Computed values

| Formula | Symmetry | System | Theory | D(E) averaged from about 0.4 eV below to about 0.4 eV above E_F [states/eV per atom] |
|---|---|---|---|---|
| rhombohedral LaPt4CuGa2 | R-3m | Zn on the Ga site, 12.5% Zn | GGA-PBEsol | 0.430 |
| hexagonal TiCoSi | P-62m | Mg on the Ti site, 16.7% Mg | LAK | 0.563 |